First-principles data

MACE-MPA-0 (machine-learned potential) run on La4GaSb(100) surface (C2/c, No. 15), 12.3 Å film finished: surface energy = 0.82 J/m²
DFT-r2SCAN run on Ag3In2GaSe6 (C2), neutral Se vacancy (site 3 of 6), 24-atom cell, from the pure elements finished: formation energy = 2.45 eV
DFT-r2SCAN run on BaNiSi(001) surface (Cmce, No. 64), 3.8 Å film finished: surface energy = 1.07 J/m²
DFT-HSE06 run on Mg6PtGa2(10-10) surface (P-62m, No. 189), 6.7 Å film finished: calculated band gap = 0.00 eV
HSEsol run on KNaEuNbO5(100) surface (P4/nmm, No. 129), 8.5 Å film finished: electron affinity = 1.82 eV
DFT-PBEsol run on RhPd3As8(0001) surface (R-3, No. 148), 6.9 Å film (remark: doubtful: the cells may differ in a second way, such as a distortion that only some of them made, so their differences needn't come from the stated change) finished: surface energy = 1.33 J/m²
DFT-r2SCAN run on Ga-III(101) surface, 9.5 Å film finished: work function = 4.05 eV [measured: Ga (Cmce): work function = 4.12 eV (photoelectric)]
DFT-r2SCAN run on LuAlSi (Cmcm, No. 63) finished: formation energy = -0.64 eV per atom
DFT-HSE06 run on AuCuIn (I4mm), (100) surface, 8.5 Å film finished: work function = 4.11 eV
CAM-B3LYP run on fergusonite LaNbO4 (C2/c), Ru substituting for Nb, 1 in 4 finished: calculated gap between filled and empty levels = 5.195 eV, net spin moment of the cell = 1 μB, largest spin moment on one atom = 0.563 μB
PET-OMat-S (machine-learned potential) run on WV2O5N (Cm, No. 8), middle pair finished: interaction energy of the pair (negative for attraction) = 0.070 eV
DFT-r2SCAN run on Ba2ScTiO6 (Fm-3m, No. 225) finished: lattice constant a = 8.170 Å, density = 5.645 g/cm³, mean distance to the nearest neighbour = 2.170 Å, mean distance from Ba to its 12 nearest neighbours = 2.889 Å
r²SCAN+D3(BJ)-ATM run on Sc2TiB6(10-10) surface (P6/mmm, No. 191), 18.5 Å film finished: surface energy = 3.32 J/m²
SOGGA run on Y4PdZn2Al (R-3m), (10-10) surface, 7.2 Å film (remark: doubtful: it includes the strain energy of another functional's geometry) finished: surface energy = 1.41 J/m²
DFT-PBEsol run on RbLi2F3 (Immm) (remark: without LO-TO splitting) finished: highest zone-center phonon frequency = 461 cm⁻¹
r²SCAN-L run on MnGeO3 (Cmcm, No. 63), neutral Mn vacancy, 30-atom cell (remark: not the ground state) finished: net spin moment of the cell = 23 μB, largest spin moment on one atom = 4.335 μB
DFT-PBEsol run on AgTlVF6 (F-43m, No. 216), neutral vanadium vacancy, 36-atom cell, from the pure elements finished: formation energy = 7.27 eV
DFT-PBEsol run on La8As3P3N (R-3m, No. 166), Se-for-P substitution, 1 in 6 finished: substitution energy = -1.07 eV
optB88-vdW run on TiVMo2N4 (P-6m2, No. 187), S-for-N substitution (next to 3 Mo and 3 V), 1 in 16 (remark: doubtful: it includes the strain energy of another functional's geometry) finished: substitution energy = 1.80 eV
DFT (LDA) run on HfTiCu3(100) surface (P4/nmm, No. 129), 4.8 Å film (remark: doubtful: it includes the strain energy of another functional's geometry) finished: surface energy = 2.66 J/m²
DFT-r2SCAN run on ScNi5Al4 (P4/mmm, No. 123) finished: density of states within about 0.2 eV of the Fermi level = 0.481 states/eV per atom
DFT-r2SCAN run on CrNi3 (P63/mmc, No. 194), neutral Cr vacancy, 24-atom cell finished: mean outward shift of the defect site's first shell of neighbours = -0.027 Å, largest shift of a host atom = 0.038 Å
r²SCAN+rVV10 run on Ca3In4Ge2 (P31m, No. 157), Al-for-In substitution (12-fold site), 1 in 12 finished: density of states within about 0.4 eV of the Fermi level = 0.338 states/eV per atom
DFT-PBEsol run on Sn2Se3 (Pnma), (001) surface, 21.4 Å film finished: surface energy = 0.12 J/m²